AuCuSnBi (No. 156) by WC => density of states within about 0.2 eV of the Fermi energy 0.446 states/eV per atom, average Fermi velocity 8.074 10⁵ m/s
CdHgC2S6 (R-3) by r2SCAN+rVV10 => cell volume per atom 20.2 Å^3/atom
Na$_2$SnSe$_3$ (No. 2) by GGA-PBE => electron band mass 0.23 mₑ
HfSSe (P3m1) by optB88-vdW => elastic modulus C$_{33}$ 39.43 GPa, elastic modulus C$_{44}$ 10.45 GPa
Fe$_4$O$_3$F$_5$ (No. 38), under uniaxial strain of -2.25% in the [010] direction by r2SCAN meta-GGA => magnetic moment 0.07 Bohr magnetons per atom
Na8IrPtO8 (P4/m), +2.4% uniaxial strain along [110] by GGA-PBEsol (remark: doubtful: a missing or small moment may come from starting with too little spin, or none) => computed E$_{gap}$ 0.00 eV
MgCdGa$_4$O$_8$ (No. 216), -2% isotropic strain within the (001) plane by HSE06@PBE => computed E$_{gap}$ 3.68 eV
W$_2$MoSi$_6$ (No. 21), under uniaxial strain of +2.4% in the [100] direction by GGA-PBE => largest Si–ligand distance in the first coordination shell 2.739 Å, mean ε$_{trans}$ -0.431 %
Bi$_2$ScAlO$_6$ (No. 123) by TPSS => electron band mass 0.16 mₑ
Sn$_3$Sb$_4$ (No. 176), 4.5 GPa by GGA-PBEsol => ρ$_{calc}$ 8.072 g cm⁻³, mean NN distance 3.158 Å, largest Sn–ligand distance in the first coordination shell 3.241 Å, relative volume variation -11.62 %
Cd2Mg6S7Se (Cm) by PBEsol+D3(BJ) => electron band mass 0.22 mₑ
HfVW (Imma) by PET-OMat-S (machine-learned potential) => min. optical phonon freq. at Γ (imag. as negative) 111.6 cm^-1
Fe$_2$PtCo (No. 139) by DFT-LDA (remark: doubtful: it includes the strain energy of another functional's geometry) => formation energy from the elements -0.03 eV per atom
HfZrCN (No. 123) by PET-OMat-S (machine-learned potential) => bulk elastic modulus 238 GPa
ZnAg$_2$Ge (No. 225) by GGA-PBE => ρ$_{calc}$ 8.329 g cm⁻³, mean NN distance 2.840 Å, length of lattice vector a 6.558 Å, average nearest-neighbor distance at the 8-coordinate Zn site 2.840 Å
BiSbS$_3$, ultrathin sheet by HSE06@PBE => computed E$_g$ (direct) 1.686 eV
L12 PdAu$_3$ (No. 221) by PET-OMat-S (machine-learned potential) (remark: without LO-TO splitting) => highest optical phonon frequency at Γ 157 cm^-1
Mo2S3Se (Pmm2), +1.2% biaxial strain in the (010) plane by PBE+D3(BJ) => electron band mass 0.63 mₑ
L12 NbZn$_3$ by optB88-vdW => density of states within about 0.2 eV of the Fermi energy 0.364 states/eV per atom, average Fermi velocity 5.287 10⁵ m/s, polycrystalline shear modulus in the Voigt-Reuss-Hill approximation 69.24 GPa, Hill-averaged Young's modulus 174.3 GPa, elastic modulus C$_{11}$ 190.1 GPa, elastic modulus C$_{12}$ 85.81 GPa
Sc$_2$InBN$_4$ (No. 166) by r2SCAN meta-GGA => m$_h$* (harmonic average over directions) 0.736 mₑ
HfSnO$_4$ (No. 166) by GGA-PBEsol => cell volume per atom 10.8 Å^3/atom
rhombohedral Bi2Se3 (R-3m) by PBE+D3 => computed E$_{gap}$ 0.20 eV; vs experiment: band gap = 0.3 eV (298 K)
SnGe3SSe3 (Pm), +3% uniaxial strain along [001] by DFT-LDA => m$_h$* (harmonic average over directions) 0.285 mₑ, E$_{strained}$ − E$_{unstrained}$ 3.793 meV atom⁻¹, uniaxial stress (+ tensile, − compressive) 1.767 GPa
perovskite potassium magnesium trifluoride (No. 221) by GW (G₀W₀@LDA) => computed E$_{gap}$ 11.67 eV